First-principles data

formula; system; method; remark; mean Born dynamical charge of titanium in the a direction [e]; average Ti Born charge Z* parallel to b [e]; average Born effective charge of Ti along the c axis [e]; mean Born dynamical charge of zirconium in the a direction [e]; average Zr Born charge Z* parallel to b [e]; average Born effective charge of Zr along the c axis [e]
rutile cell of 8 TiO₂ formula units in which zirconium replaces 1 of the titanium atoms; C2/m film in (001) orientation, epitaxial strain η = 0%, ideal rutile axes labeled so that a ≤ b; PBEsol on r2SCAN+rVV10 geometries; not checked against measurements; 5.99; 5.99; 7.37; 6.01; 6.01; 7.17